Crystal	Symmetry	System	Method	Remark	Result
Ti2NbC3	P-3m1	-	DFT-r2SCAN	-	formation energy per atom -0.89 eV atom⁻¹
MoSe$_2$ with Nb impurities at 10^20.67 cm⁻³, grown at 1100 °C under conditions corresponding to 0.7 on a scale from anion-poor (0) to anion-rich (1)	-	-	VASP (PBEsol with hybrid band edges)	an upper limit	log₁₀(compensating charge density/cm⁻³) 12
LaTmSiO$_5$	C2/c, No. 15	-	DFT-r2SCAN	-	calculated density 6.15 g/cm3; decomposition energy (negative if stable) 10 meV/atom
CsOsSn$_4$	I4/mcm, No. 140	-	DFT-PBE	-	formation energy per atom 0.00 eV atom⁻¹
Zr3Al5Sb2	Cmmm	(010) surface	DFT-r2SCAN	-	surface energy σ 0.43 J m⁻²
Tl2CuRhCl6	I4/m	-	r²SCAN+rVV10	-	calculated density 5.87 g/cm3; cohesion energy 3.26 eV atom⁻¹
CaCu5Sb	P4/nmm	-	DFT-r2SCAN	-	V/N 16.2 Å³ per atom
ThAu$_2$Hg	Cmcm, No. 63	-	DFT-r2SCAN	-	V/N 22.5 Å³ per atom
Rb2UO4	I4/mmm	-	DFT-r2SCAN	-	calculated density 5.92 g/cm3; cohesion energy 5.46 eV atom⁻¹
LiPtAl$_2$	Fm$\bar{3}$m, No. 225	-	DFT-PBE	-	formation energy per atom -0.82 eV atom⁻¹
M'-type TmTaO$_4$	-	-	DFT-r2SCAN	-	calculated density 9.68 g/cm3; decomposition energy (negative if stable) -71 meV/atom
Pt2Mo-type MoNi$_2$	Immm, No. 71	-	DFT-r2SCAN	-	formation energy per atom -0.04 eV atom⁻¹